DFT results

According to r2SCAN+rVV10, the band of the antisymmetric Si-O stretch of O bonded to two Si (one mode per cell) at the reacting site after the step O-H* + SiMe3(OEt) → O-SiMe3* + EtOH on amorphous SiO₂ with 4.1 OH/nm² (1.5 nm² surface cell) (remark: not checked against measurements; one small patch, and a learned potential made the glass; the product may have lower forms) has an infrared intensity (per cell, field normal to the surface) of 150 km/mol.

According to rev-vdW-DF2, the band of the antisymmetric C-H stretch of CH3 bonded to O (the higher in wavenumber of 2 such; 2 modes per cell) at the reacting site after the step Si-H* + Si(nPr)(OMe)3 → Si-Si(nPr)(OMe)2* + MeOH on Si(100)-(2×1) with the dangling bond of each dimer atom saturated by H (1.2 nm² surface cell) (remark: not checked against measurements; the product may have lower forms) has an infrared intensity (per cell, field normal to the surface) of 2.1 km/mol.